Computed values

According to vdW-DF-C09, the (1 1 0) surface plane of L21 ZrNi2In (slab thickness = 4.4 Å) has a work function φ of 3.77 eV. According to MS0, the (110) surface of TaMoO4 (space group I41md) (7.3 Å film) has a work function φ of 5.05 eV. At the r2SCAN meta-GGA level, the (0 0 1) surface plane of BaIr4Si4 (space group I4/m, tetragonal) (slab thickness = 4.1 Å) shows a work function φ of 4.15 eV. According to r2SCAN meta-GGA, the (1 1 0) surface plane of monoclinic V6C5 (space group C2/m, monoclinic) (slab thickness = 8.4 Å) has a work function φ of 3.37 eV. According to DFT-LDA, a freestanding sheet of WReSSe3 (space group Pmn21, orthorhombic) (number of layers: 1) (remark: doubtful: the cells may differ in a second way, such as a distortion that only some of them made, so their differences needn't come from the stated change) has a work function φ of 4.53 eV. According to r2SCAN meta-GGA, the (0 0 1) surface plane of Hf2Mo2C3 (space group C2/m, monoclinic) (slab thickness = 15.6 Å) has a work function φ of 3.96 eV. According to r2SCAN meta-GGA, the (11-20) surface plane of FePt2Ni2 (space group R3m, rhombohedral) (slab thickness = 9.3 Å) has a work function φ of 4.64 eV. At the DFT (PBEsol) level, a (111)-oriented film of Ti6In2N (thickness t ≈ 10 Å (ordered-cell indices), Fe substitution at the outermost In sites) shows a work function φ of 4.27 eV. According to rev-vdW-DF2, the (11-20) surface plane of TaNb2C2 (space group R-3m, rhombohedral) (slab thickness = 9.4 Å) has a work function φ of 3.75 eV. At the r2SCAN+rVV10 level, the (001) surface of Hf3CoGa3 (space group C2/m) (12.4 Å film) shows a work function φ of 4.24 eV. According to PBEsol+D3(BJ), the (110) surface of InGa2Sb3 (space group C2221) (12.0 Å film) has a work function φ of 4.18 eV. According to r2SCAN meta-GGA, the (1 1 0) surface plane of Y4RuPt3 (space group P4/mmm, tetragonal) (slab thickness = 9.7 Å) has a work function φ of 3.38 eV. According to TASK, the (1 1 0) surface plane of Cs2NbBr2I4 (space group C2/m, monoclinic) (slab thickness = 6.8 Å) has a work function φ of 3.59 eV. At the HISS level, the (1 0 0) surface plane of NbWMo4 (space group Cmm2, orthorhombic) (slab thickness = 7.9 Å) shows a work function φ of 3.77 eV. At the DFT (PBEsol) level, the (1 1 0) surface plane of half-Heusler TiNiGe (slab thickness = 9.9 Å) shows a work function φ of 4.23 eV. According to DFT (PBEsol), the (1 0 0) surface plane of Ca2PdH4 (space group I4/mmm, tetragonal) (slab thickness = 8.8 Å) has a work function φ of 3.55 eV. According to r2SCAN meta-GGA, a (11-20)-oriented film of YAu2In (thickness t ≈ 9 Å (ordered-cell indices)) has a work function φ of 4.12 eV. At the rMS-RPBEl level, the (110) surface of Ta2Ru3 (space group I4/mmm) (6.7 Å film) shows a work function φ of 4.53 eV. According to AM05, the (0 1 0) surface plane of Ca2YAu2AgIn3 (space group Amm2, orthorhombic) (slab thickness = 6.8 Å) has a work function φ of 2.38 eV. At the r2SCAN meta-GGA level, the (0 1 0) surface plane of Ca3Ir2Ge4 (space group C2/m, monoclinic) (slab thickness = 6.4 Å) shows a work function φ of 3.88 eV. At the r2SCAN meta-GGA level, the (0 1 0) surface plane of SrCaPdGa (space group Amm2, orthorhombic) (slab thickness = 10.9 Å) shows a work function φ of 2.97 eV. According to HSEsol, the (0 0 1) surface plane of Pd2Au2AgCu2 (space group C2/m, monoclinic) (slab thickness = 5.9 Å) (remark: doubtful) has a work function φ of 4.53 eV. According to r2SCAN+D4, the (1 1 0) surface plane of Sr2Ca (space group I4/mmm, tetragonal) (slab thickness = 14.5 Å) has a work function φ of 2.58 eV. At the DFT (PBEsol) level, the (11-20) surface plane of CaYS2 (space group P63/mmc, hexagonal) (slab thickness = 9.7 Å) shows a work function φ of 2.51 eV. According to DFT (PBEsol), the (1 0 0) surface plane of Zr2PtSi2Ge (space group Pmn21, orthorhombic) (slab thickness = 4.0 Å) has a work function φ of 4.62 eV. At the DFT-LDA level, the (11-20) surface plane of Ni3CuAl3 (space group R3m, rhombohedral) (slab thickness = 6.7 Å) shows a work function φ of 4.53 eV. At the r2SCAN meta-GGA level, the (1 1 0) surface plane of Sc3HfCu2 (space group P4/mmm, tetragonal) (slab thickness = 6.8 Å) shows a work function φ of 3.41 eV. According to r2SCAN meta-GGA, the (1 0 0) surface plane of Sn4PSe3 (space group I4/mmm, tetragonal) (slab thickness = 5.8 Å) has a work function φ of 4.51 eV. At the HSEsol level, the (10-10) surface of Sc3Ru2Ir (space group P-3m1) (11.7 Å film) shows a work function φ of 3.78 eV. At the rev-vdW-DF2 level, the (0 1 0) surface plane of YIrGe (space group Pnma, orthorhombic) (slab thickness = 6.4 Å) shows a work function φ of 4.12 eV. At the r2SCAN+rVV10 level, the (1 0 0) surface plane of TiIrCoGe (space group I-4m2, tetragonal) (slab thickness = 7.7 Å) shows a work function φ of 4.46 eV. According to DFT (PBEsol), the (1 0 1) surface plane of RbCo2Se2 (space group I4/mmm, tetragonal) (slab thickness = 3.7 Å) has a work function φ of 4.08 eV.